With PET-OMat, anharmonic (SCPH), on a structure that the potential relaxed and DFT didn't, we obtain for chalcopyrite copper thiogallate (temperature: 300) an anharmonicity σ, without zero-point motion, at 300 K by SCPH in a learned potential of 0.26.

With r2SCAN, we obtain for Ni₆GeSi [P4/mmm] a bulk modulus of 227 GPa.

Calculations on Sn₂CdMgP₄ [I4̄] with r2SCAN yield a lattice thermal conductivity in its best direction at 300 K by the Boltzmann equation in r2SCAN of 15.57 W/(m K).

With the Bethe-Salpeter equation for an X-ray absorption spectrum (on r²SCAN's bands), we obtain for M'-type thulium orthotantalate (element: O, site: O2) a cross-section at the first peak of the O K edge by the Bethe-Salpeter equation of 1.35 Mb.

Calculations on the (20-1) surface of Cr5S8 [C2/m] with r2SCAN yield a surface energy of 0.6 J/m².

With r²SCAN+rVV10, we obtain for Ta2Mo [I4/mmm] a shear modulus of 61 GPa and a Young's modulus of 168 GPa.

Calculations on In2MoO6 [P42/mnm] with HSE06 yield a lattice thermal conductivity in its best direction at 300 K by the Boltzmann equation in HSE06 of 6.02 W/(m K).

Calculations on SnHfBa₂O₆ [Fm3̄m] with HSE06 yield a theoretical band gap of 5.8 eV.

Calculations on AlMnSiO₅ [Pnnm] with r²SCAN+U yield a lowest optical vibration at Γ of 132 cm⁻¹.

With Boltzmann equation in the hybrid HSE06, with C's mass set to 36, we obtain for PdZr₃C [Cmcm] (temperature: 300, mass of: C, mass: 36.0) (remark: without scattering by electrons; metallic, and in good metals electrons carry most of the heat; the lattice part leaves out scattering by electrons, so may be too high) a mean lattice thermal conductivity at 300 K by the Boltzmann equation in HSE06, with one element's mass changed of 7.08 W/(m K), a lattice thermal conductivity in its best direction at 300 K by the Boltzmann equation in HSE06, with one element's mass changed of 10.01 W/(m K), a lattice thermal conductivity in its worst direction at 300 K by the Boltzmann equation in HSE06, with one element's mass changed of 4.22 W/(m K), a ratio of the best direction's lattice thermal conductivity to the worst's at 300 K by the Boltzmann equation in HSE06, with one element's mass changed of 2.37, a mean lattice thermal conductivity with one isotope of each element at 300 K by the Boltzmann equation in HSE06, with one element's mass changed of 7.51 W/(m K) and a lattice thermal conductivity along a at 300 K by the Boltzmann equation in HSE06, with one element's mass changed of 10.01 W/(m K).

Calculations on Li₃V₂H₂P₄O₁₆ [P1] with r²SCAN+U yield a bulk modulus of 96 GPa.

Calculations on a (010)-oriented ZnBa₂As₂ surface [Ibam] with r²SCAN+rVV10 yield an ionization energy of 2.8 eV.

With r²SCANh, we obtain for hexagonal perovskite Nb₄Ba₅O₁₅ a magnetic moment of 0.0 μB per atom.

With r²SCAN+U, we obtain for CaMnGeO4 [Pnma] a theoretical band gap of 2.5 eV.

With r²SCAN+D4, we obtain for Si₂Te [Cmcm] a volume of 26 Å³ per atom.

With r²SCAN's bands fitted to HSE06's (without spin-orbit coupling), we obtain for chalcopyrite ZnSiAs2 [I-42d] (temperature: 600, bands: hse06, carriers: holes, doping: 19) a band gap of the bands used, in HSE06 of 1.77 eV.